Computed values

In3Se4(010) in #12, 9.9 Å thick film by HISS (remark: doubtful: a missing or small moment may come from starting with too little spin, or none) => density of states within about 0.2 eV of the Fermi level 0.077 states/eV per atom
CeCoSi2 in Cmcm by hybrid DFT (HSE06) => density of states within about 0.4 eV of the Fermi level 0.539 states/eV per atom
MoCuAl4 in P4/mmm by PET-OMAD-S (machine-learned potential) => lowest optical phonon at the zone centre (negative if imaginary) 154.2 cm⁻¹
Zr5TaGe4 in #83, neutral zirconium monovacancy (V_Zr) (6-fold site), supercell size: 30 atoms by DFT (PBEsol) => density of states within about 0.4 eV of the Fermi level 0.639 states/eV per atom
C40 chromium disilicide in #180, silicon-site copper (Cu_Si), 1 of 18 replaced by DFT (PBEsol) (remark: doubtful) => substitution energy 1.08 eV
Ba3Al5 in #194, aluminum-site indium (In_Al) (3-fold site), 1 of 20 replaced by DFT (r2SCAN) => substitution energy -0.52 eV
In2Ga6As5Sb3 in #156, antimony-site germanium (Ge_Sb) (next to 1 Ga and 3 In), 1 of 9 replaced by DFT (PBEsol) => substitution energy -0.04 eV
Sr2LaAg6(10-10) in #191, 14.2 Å thick film by DFT (r2SCAN) => density of states within about 0.2 eV of the Fermi level 0.524 states/eV per atom